First-principles data

crystal  system  theory  remark  result
F_O defect in amorphous Ga2O3  O site, d(Ga–O) = 1.86, 1.89, 1.96 Å in the defect-free cell  HISS  a learned potential made the glass; not checked against measurements; one site in one model; includes a lasting rearrangement of the glass  (−/+) level's depth below the conduction band minimum 0.24 eV
self-trapped holes (a peroxide at charge +2) in amorphous In-Ga-Zn oxide (In:Ga:Zn = 2:1:1)  on atoms within a few Å of an O site at the top of the valence band, originally bonded to Zn at 1.90 Å, Ga at 1.97 Å, In at 2.05 Å  HSE06 (relaxed in HSE06)  a learned potential made the glass; not checked against measurements, and a related check on crystals missed; one site in one model  (0/2+) level's depth below the conduction band minimum 1.55 eV; (+/2+) level's depth below the conduction band minimum 1.29 eV; (0/+) level's depth below the conduction band minimum 1.80 eV; (0/2+) level relative to the valence band maximum 0.91 eV; (+/2+) level relative to the valence band maximum 1.17 eV; (0/+) level relative to the valence band maximum 0.66 eV
interstitial O in amorphous In2O3  at a site where it rests at charge 0 as a peroxide ion, with O bonded to In at 2.20 Å, In at 2.49 Å, In at 2.58 Å, In at 2.65 Å, and O bonded to In at 2.21 Å, In at 2.27 Å, In at 2.31 Å  DFT (r2SCAN)  a learned potential made the glass; not checked against measurements, and a related check on crystals missed; the RPA puts such levels lower in energy; one site in one model  (2−/0) level's depth below the conduction band minimum -0.04 eV
nitrogen substituting for oxygen in amorphous indium gallium oxide with In:Ga = 3:1  O site, first shell in the undefected cell: 2 Ga at 1.89, 1.98 Å + 2 In at 2.15, 2.45 Å  DFT (r2SCAN)  a learned potential made the glass; not checked against measurements, and a related check on crystals missed; a single hole may be bound too weakly; one site in one model  (0/+) level's depth below the conduction band minimum 0.02 eV; (−/0) level's depth below the conduction band minimum 0.41 eV; (0/+) level relative to the valence band maximum 1.24 eV; (−/0) level relative to the valence band maximum 0.85 eV
a-InGaZnO (In:Ga:Zn = 1:1:4) with one O atom replaced by N  on a fourfold-coordinated O site with Zn (1.91, 1.95, 1.96 Å) and In (2.18 Å) neighbors in the pristine host  DD-PBE0  a learned potential made the glass; not checked against measurements, and a related check on crystals missed; a single hole may be bound too weakly; one site in one model  (0/+) level's depth below the conduction band minimum 1.52 eV; (−/0) level's depth below the conduction band minimum 0.93 eV; (0/+) level relative to the valence band maximum 1.77 eV; (−/0) level relative to the valence band maximum 2.36 eV
H_i in a-Ga-Zn-O (Ga:Zn = 1:5)  simulation cell of 150 atoms, sample ID 6  HISS  a learned potential made the glass; not checked against measurements; corrected for the glass's own relaxation  position of the (+1/-1) defect level below the bottom of the conduction band (energetically most favourable site for each charge, hydride centres only at -1) -0.56 eV; thermodynamic (+1/-1) level measured downwards from the conduction band minimum, with the site optimized separately for each charge state -0.56 eV
interstitial H in amorphous In-Ga-Zn oxide (In:Ga:Zn = 1:2:1)  171-atom sample no. 4  DFT (r2SCAN)  a learned potential made the glass; not checked against measurements; the RPA puts such levels lower in energy  position of the (+1/-1) defect level below the bottom of the conduction band (energetically most favourable site for each charge, hydride centres only at -1) -1.14 eV; thermodynamic (+1/-1) level measured downwards from the conduction band minimum, with the site optimized separately for each charge state -0.93 eV
O_i in a-In-Ga-Zn-O (In:Ga:Zn = 5:1:6)  peroxide site, bond lengths at q = 0: O(1)–Ga 1.88 Å, O(1)–Zn 1.98 Å, O(2)–Zn 1.98 and 2.01 Å  HISS  a learned potential made the glass; not checked against measurements, and a related check on crystals missed; one site in one model; includes a lasting rearrangement of the glass  (2−/0) level's depth below the conduction band minimum 1.05 eV; (2−/0) level relative to the valence band maximum 1.89 eV